Formula & Symmetry & Functional & Result \\
\hline
orthorhombic MoPdPt & Pmmm & r²SCAN & plasma frequency ωp 5.50 eV; RMS Fermi velocity 5.27 ×10⁵ m/s; product of electrical resistivity ρ and carrier mean free path λ 9.25 ×10⁻¹⁶ Ω m²; lowest plasma frequency ωp 3.91 eV; highest plasma frequency ωp in any direction 7.10 eV; electrical resistivity times electron mean free path (ρ·λ) for transport along the best axis 5.83 ×10⁻¹⁶ Ω m² \\
TlMnRhSe3 & Cmcm & r²SCAN & Vzz(Tl) -6.78 ×10²¹ V/m²; quadrupole asymmetry parameter for thallium 0.75; Vzz(Mn) -1.88 ×10²¹ V/m²; quadrupole asymmetry parameter for manganese 0.63; magnitude of CQ(Mn) 15.0 MHz; highest Mn NQR frequency 4.22 MHz \\
tetragonal NdRh4B4 & P42/nmc & r²SCAN & first-neighbor distance r(B–B) 1.81 Å; dNN(Rh–B) 2.21 Å; dNN(Nd–Rh) 2.99 Å \\
cubic Ca2Pd6B & Fm-3m & r²SCAN & volume per atom 15.9 Å3/atom \\